Computed values

Calculations on interstitial carbon diffusion in TaSi2 (tantalum silicide) (P6_222, #180) (at the top of the highest barrier on the 3D diffusion pathway, 2 Si and 2 Ta neighboring C) with r2SCAN meta-GGA yield a ħω of C (softer of two modes perpendicular to the path, fixed host) of 74 meV and a vibrational quantum of C for the higher of two modes orthogonal to the reaction coordinate (rigid host) of 98 meV.

Calculations on an O atom (bonded to 1 In and 2 Ga; 2.26 Å from the defect) at an O vacancy with one H 3.1 Å away (charge -1; as H on metal; the missing O was bonded to 3 Ga; the metals nearest to the vacant site are Ga at 1.6 Å, Ga at 2.3 Å, Ga at 2.6 Å, Ga at 3.0 Å and Zn at 3.2 Å) in amorphous In-Ga-Zn oxide (In:Ga:Zn = 1:4:1) with LAK on r2SCAN geometries (remark: such values missed their lab check; a learned potential made the glass; it may ionize in a larger cell; metals trap two of the electrons, and in HSE06 such forms are almost never as stable as charge +1; includes a lasting rearrangement of the glass) yield a ¹⁷O quadrupolar coupling constant C_Q of 4.71 MHz.

With optB88-vdW//rev-vdW-DF2, we obtain for Si3H8/Mo3Si(110) (Si termination, CO precoverage 3.0 nm⁻²) (lateral cell area: 1.35 nm²) (remark: the same calculation in rev-vdW-DF2 missed its lab check on clean surfaces; it may split as it lands) a surface binding energy of the adsorbate, Eb (negative if bound) of -1.99 eV and an adsorption energy relative to that on the clean surface (positive = destabilized) of -0.03 eV.

With HSE06 on r2SCAN geometries, we obtain for ZnO (space group P63mc) doped with 2.6×10²¹ cm⁻³ Mo (6.25% of the Zn sublattice) (neutral dopants in periodic images, cell of undoped host at r2SCAN, Cs, no SOC) (remark: this method missed its lab check; another form is close in energy, and other methods may prefer it) a computed band gap change of the undoped host at the same electron concentration in a jellium background of -0.273 eV, an optical gap widening in a charged cell of the undoped host with as many extra electrons and a uniform positive background of 1.819 eV, an optical effective mass of the undoped host with the same number of electrons added in a jellium background of 0.531 m_e and an unscreened plasma frequency of the undoped host with the same number of electrons in a jellium background of 2.62 eV.